{"formula": "amorphous InGaZnO4", "case": "O atom (bonded to 2 In, 1 Ga and 1 Zn; 3.33 Å from the defect) at interstitial H (charge -1; as a hydroxyl; nearest metals Zn at 2.3 Å, Ga at 2.4 Å, Zn at 2.6 Å, Ga at 2.7 Å and Zn at 2.7 Å)", "xc": "r²SCAN", "remark": "such values missed their lab check; a learned potential made the glass; the structure isn't a minimum in HSE06; it may ionize in a larger cell; metals trap two of the electrons, and in HSE06 such forms are almost never as stable as charge +1; includes a lasting rearrangement of the glass; the sign means little, as η is near 1", "¹⁷O quadrupole coupling C_Q (eQV_zz/h) [MHz]": -2.58, "electric field gradient asymmetry parameter": 0.95}